Computed values

## Zn2TeSe [P-4m2]
r2SCAN+rVV10 results
closest Zn–Se contact distance: 2.48 Å
closest Zn–Te contact distance: 2.60 Å

## Ti5Rh4Cu [P4/mmm]
r2SCAN meta-GGA results
closest Ti–Rh contact distance: 2.65 Å
closest Ti–Cu contact distance: 2.66 Å

## LiAgTcCl₆ [#163]
r2SCAN meta-GGA results
closest Tc–Cl contact distance: 2.37 Å
closest Li–Cl contact distance: 2.53 Å
closest Ag–Cl contact distance: 2.73 Å

## Ni₉IrPt₂ [#123]
r2SCAN meta-GGA results
closest Ni–Ir contact distance: 2.53 Å
first-neighbor distance r(Ni–Ni): 2.53 Å
closest Ni–Pt contact distance: 2.55 Å